Calculated properties

r2SCAN+rVV10 predicts that Bi$_{2}$ZnFeTe$_{5}$ (space group P-3m1) has a net spin moment of 0.0 Bohr magnetons per atom.

r2SCAN+rVV10 gives Bi$_{4}$Se$_{5}$ (space group C2/m) an enthalpy of formation of -0.4 eV atom⁻¹.